First-principles data

| Crystal | Space group | Case | Theory | Remark | Result |
|---|---|---|---|---|---|
| Cd7HgSeTe7 | Pmm2 | - | PBEsol | - | calculated smallest direct gap 0.251 eV |
| tetragonal IrCo5 | #123 | -1.5% biaxial strain in the (001) plane | LDA | - | density of states within about 0.2 eV of the Fermi level 1.369 states/eV per atom; spin polarisation near the Fermi level -29.55 %; largest spin moment on one atom 1.598 μB |
| CoNiCu3 | Imm2 | at 10 GPa | PBEsol+DMFT | - | calculated band gap 0.0 eV |
| CS2 | Cmce | at 1 GPa | HSE06+D3 | doubtful: two programs disagree under rev-vdW-DF2 | electron effective mass 0.94 m_e |
| tetragonal CdMnSc2C | #123 | on the lattice of Sc2MnAuC | HSE03 | - | spin polarisation near the Fermi level 15.52 %; largest spin moment on one atom 3.184 μB |
| Zr4TiCrN6 | C2/m | - | r2SCAN | - | volume 12 Å³/atom |
| tetragonal CuSrSCl | #129 | - | PBEsol | - | lowest optical phonon at the zone centre (negative if imaginary) -38.24 cm⁻¹ |
| GaAl5P6 | P31m | +1% uniaxial strain along [11-20] | GW (G0W0@PBE) | - | calculated band gap 2.5 eV |